Computed values

PET-MAD-S 1.6 (machine-learned potential) gives the sodium tantalum fluoride NaTaF6 (P42/mcm) a Hill shear modulus of 4.30 GPa, a VRH-averaged elastic modulus E of 12.35 GPa, a single-crystal elastic constant C11 of 56.71 GPa, a single-crystal elastic constant C12 of 26.05 GPa, a single-crystal elastic constant C13 of 19.98 GPa and a single-crystal elastic constant C33 of 46.91 GPa.

GFN1-xTB (tight binding) gives InB3N4 (Cm) (remark: doubtful: it relaxed to a cell whose proportions differ from the given one's by over 8%) a cell volume per atom of 12.1 Å3/atom.

r²SCAN+D3(BJ) predicts that C6H6Al2F2O4 (P-1) has an average electron effective mass of 1.40 m_e.

AM05 gives RbMg4PAs2 (P4/mmm) an average electron effective mass of 0.36 m_e.

DFT (PBEsol) predicts that Be2Ge2P3Sb (C2) (remark: doubtful: the gap is so narrow that the bands may be inverted) has a hole conductivity effective mass (directional harmonic mean) of 0.195 m_e.

r2SCAN meta-GGA gives the cobalt aluminum gallium silicide Co6AlGaSi4 (P6/mmm) a bulk modulus B of 187 GPa.

rVV10 predicts that C14H12N2S4 (P-1) (2 GPa) has a cell volume per atom of 10.1 Å3/atom.

revTPSS gives TaSi2C3 (P3m1) (6 GPa) a DOS within ~0.4 eV of EF of 0.209 states/eV per atom.